First-principles data

e⁻ + MoCl₅(hmds) → MoCl₅ + hmds⁻ (gas-phase DEA), hmds: bis(trimethylsilyl)amido; r2SCAN-D4//ωB97X-D3(BJ) (remark: not checked against measurements); thermodynamic threshold energy at 0 K -1.04 eV